Calculated properties

1. CoFe (Pm-3m), uniaxial [111] strain of +1%: EAM (force field) elastic strain energy 1.069 meV atom⁻¹, applied uniaxial stress (σ > 0 for tension) 2.958 GPa
2. Li2GaAlO4 (Pc), biaxially strained by +2% in the (001) plane: MACE-MPA-0+D3(BJ) (machine-learned potential) elastic strain energy 4.594 meV atom⁻¹, average of the two in-plane principal stresses (tension taken as positive) 3.410 GPa
3. cubic perovskite CsCdF3 (Pm-3m), -2.4% biaxial strain parallel to (001), zero out-of-plane strain: PBE elastic strain energy 11.25 meV atom⁻¹, average of the two in-plane principal stresses (tension taken as positive) -3.616 GPa
4. Mo4S7Se (P3m1), -4.5% biaxial strain in the (0001) plane: GFN1-xTB (tight binding) (remark: doubtful: it relaxed to a cell whose proportions differ from the given one's by over 8%) elastic strain energy 45.56 meV atom⁻¹, average of the two in-plane principal stresses (tension taken as positive) -9.650 GPa
5. ordered InSe0.75S0.25 (P3m1), biaxially strained by -2.4% in the (0001) plane: PBE+D3(BJ) elastic strain energy 8.514 meV atom⁻¹, average of the two in-plane principal stresses (tension taken as positive) -2.050 GPa
6. MgZnO2 (C2), +1.5% uniaxial strain along [010], other dimensions held: MACE-MPA-0 (machine-learned potential) elastic strain energy 1.278 meV atom⁻¹, applied uniaxial stress (σ > 0 for tension) 2.207 GPa
7. GaBP2 (R3m), uniaxial [0001] strain of -0.5%: rSCAN elastic strain energy 0.385 meV atom⁻¹, applied uniaxial stress (σ > 0 for tension) -1.412 GPa
8. α-LiAlO2, biaxially strained by +1.5% in the (0001) plane: rigid-ion Morse (force field) elastic strain energy 5.619 meV atom⁻¹, average of the two in-plane principal stresses (tension taken as positive) 7.363 GPa